DFT (r2SCAN) run on Sr3Zn6Ga3Pb2Ge in Fmm2 finished: formation enthalpy = -0.38 eV/atom
DFT (r2SCAN) run on C2 Ta1 Zr3 in P-3m1 finished: formation enthalpy = -0.70 eV/atom
BLYP run on Cu1 Ir1 S2 in C2/m (remark: doubtful: it includes the strain energy of another functional's geometry) finished: formation enthalpy = -0.17 eV/atom
rev-vdW-DF2 run on S1 Se1 Sn1 Zn1 in R3m finished: formation enthalpy = -0.51 eV/atom
optPBE-vdW run on ordered Zn2Si0.5Ge0.5Se4 in I-4 (remark: doubtful: it includes the strain energy of another functional's geometry) finished: formation enthalpy = -0.42 eV/atom
DFT (r2SCAN) run on ordered BaTe0.25Se0.75 in Im-3m finished: formation enthalpy = -2.11 eV/atom
PET-MAD-S 1.6 (machine-learned potential) run on Mo5 W2 in I4/mmm finished: formation enthalpy = 0.00 eV/atom
hybrid DFT (HSE06) run on ordered BaSbAs1.5P0.5 in P1 (remark: doubtful: it includes the strain energy of another functional's geometry) finished: formation enthalpy = -0.71 eV/atom
PET-OMAD-S+D3(BJ) (machine-learned potential) run on N4 Si1 Sn2 in Imma finished: formation enthalpy = -0.38 eV/atom
MACE-MPA-0 (machine-learned potential) run on Co8 Sn1 in I4/mmm finished: formation enthalpy = 0.05 eV/atom
hybrid DFT (HSE06) run on lanthanum scandium oxide in R3c finished: formation enthalpy = -3.72 eV/atom
DFT (r2SCAN) run on BaAuGe in P-6m2 finished: formation enthalpy = -0.72 eV/atom
DFT (PBEsol) run on La2 Pd6 Zn1 in P-3m1 finished: formation enthalpy = -0.74 eV/atom
DFT (PBEsol) run on Ir4Sb4Te3S in R3 finished: formation enthalpy = -0.41 eV/atom
DFT (r2SCAN) run on Cu2 Sn1 Zr1 in P6_3/mmc finished: formation enthalpy = -0.31 eV/atom
WC run on Ni2AlGe3 in C2221 (remark: doubtful: it includes the strain energy of another functional's geometry) finished: formation enthalpy = -0.34 eV/atom
SevenNet-0 (machine-learned potential) run on Ca8SnPbO10 in P4 finished: formation enthalpy = -2.55 eV/atom
SCAN+rVV10 run on As1 Rh1 Ti1 in F-43m (remark: doubtful: it includes the strain energy of another functional's geometry) finished: formation enthalpy = -1.07 eV/atom
hybrid DFT (HSE06) run on Au1 In1 Ni2 in P6mm (remark: doubtful: it includes the strain energy of another functional's geometry) finished: formation enthalpy = 0.04 eV/atom
DFT (LDA) run on Ta1 W1 in Fd-3m (remark: doubtful: it includes the strain energy of another functional's geometry) finished: formation enthalpy = -0.07 eV/atom
BEEF-vdW run on HfTi3Bi2P2 in P3m1 (remark: doubtful: it includes the strain energy of another functional's geometry) finished: formation enthalpy = -0.71 eV/atom
rVV10 run on Sn1 Te2 Zn1 in P6_3mc, sheet, layer count 1 finished: formation enthalpy = -0.15 eV/atom
DFT (PBEsol) run on Ir2 La1 O6 in P-31m finished: formation enthalpy = -1.53 eV/atom
r²SCAN+rVV10 run on Cu8 Fe1 in I4/mmm (remark: not the ground state; doubtful: it includes the strain energy of another functional's geometry) finished: formation enthalpy = 0.09 eV/atom